DFT results

sodium barium bismuth phosphide (Na3Ba3BiP2) in #174 by DFT (LDA) → hole effective mass mh* harmonically averaged over directions 0.202 m₀, maximum phonon frequency at Γ (simulation cell) 188.8 cm^-1
hafnium titanium sulfide (HfTiS4) in #18 by GLLB-SC → hole effective mass mh* harmonically averaged over directions 0.307 m₀
SnCSi22 in #1 by GFN1-xTB (tight binding) (remark: doubtful) → hole effective mass mh* harmonically averaged over directions 0.459 m₀
Mo2S3Te in #8 by GLLB-SC → hole effective mass mh* harmonically averaged over directions 1.029 m₀
rhombohedral BiI3, 2D sheet, 2L by DFT (LDA) → hole effective mass mh* harmonically averaged over directions 2.000 m₀
InGaBAl3N6 in #8 by DFT-PBE (remark: doubtful: the cells may differ in a second way, such as a distortion that only some of them made, so their differences needn't come from the stated change) → hole effective mass mh* harmonically averaged over directions 0.713 m₀
MoSSe in #186 by PBE+D3(BJ) → hole effective mass mh* harmonically averaged over directions 0.793 m₀
SnZn4GeSi2N8 in #1 by WC → hole effective mass mh* harmonically averaged over directions 0.622 m₀, Zn2GeSiN4–Zn2SnSiN4 mixing energy (Pc endmembers as reference) 1.018 meV per atom
GaIn3Se3S in #8, 2D sheet, 2L by r2SCAN+D3(BJ) → hole effective mass mh* harmonically averaged over directions 2.771 m₀
Cs2PdHgICl5 in I4mm by PW91 → hole effective mass mh* harmonically averaged over directions 0.629 m₀
Ga2AlB3N6 in #8 by DFT-PBEsol → hole effective mass mh* harmonically averaged over directions 0.632 m₀, isotropic shear modulus μ (Hill approximation) 138.6 GPa, VRH-averaged elastic modulus E 350.4 GPa, maximum phonon frequency at Γ (simulation cell) 1054 cm^-1, GaBN2–AlBN2 mixing energy (R3m endmembers as reference) -2.681 meV per atom, Poisson's ratio νH in the Hill approximation 0.265
Al2CS in #160 by DFT-PBEsol → hole effective mass mh* harmonically averaged over directions 0.473 m₀